Simulation summary

According to r2SCAN+rVV10, ZrRuP₂ (zirconium ruthenium phosphide) (Cm, No. 8) has a V/N of 16.4 Å^3/atom.

At the r²SCAN level, Ti3Si (I-4) shows a V/N of 16.3 Å^3/atom.

At the r²SCAN level, MgGa₂MoS₆ (magnesium gallium molybdenum sulfide) (C2/c, No. 15) shows a V/N of 20.4 Å^3/atom.

According to r2SCAN+rVV10, AsF (Cmce, No. 64) has a V/N of 17.4 Å^3/atom.